Simulation summary

We ran rev-vdW-DF2 on the band of the torsion of SiH bonded to Si (mixed with the wag of H bonded to two Si; one mode per cell) at the reacting site after the step Si2H5* → SiH* + SiH4(g) (at two bonded surface atoms (Si-Si2H5 and Si-H)) on otherwise hydrogen-covered silicon (110) face (1.3 nm² per periodic cell) (remark: not checked against measurements; the product may have lower forms; less sure, as it couples to atoms that were held) and found that its surface-normal component of the infrared intensity per cell is 0.0 km/mol.